DFT results

Calculations on yttrium-site tantalum in y-YPS (sublattice concentration 1/8) with r²SCAN (remark: doubtful: two programs disagree under PBEsol) yield a maximum site-projected spin moment of 1.061 μ_B.